unsupported (001) nanosheet comprising 6 cationic layers of orthorhombic Pca21-HfO<sub>2</sub>, polar c axis, 1×2 cell, 2 OH⁻ on the P+ face and 2 H⁺ on the P− face, 1 Mg_Hf + 1 V_O per 52 Å² cell, Mg in the outermost cation layer of the P+ face
functional: LDA on r2SCAN+rVV10 geometries
remark: not checked against measurements
solution energy (taking up rock-salt MgO and giving off monoclinic HfO2): 0.477 eV per Mg

unsupported 8-cation-layer slab model of the (10-10) surface of α-Al<sub>2</sub>O<sub>3</sub> (corundum, R-3c), indexed on a 4.8 × 4.8 × 13.0 Å cell, 2×1 cell, bare, doped with 2 Mg for Al and 1 O vacancy per 123 Å² cell, dopants in the middle layers
functional: r2SCAN on r2SCAN+rVV10 geometries
remark: not checked against measurements
solution energy (taking up rock-salt MgO and giving off corundum): 0.608 eV per Mg
size of the change in the vacuum-level discontinuity caused by doping: 0.08 eV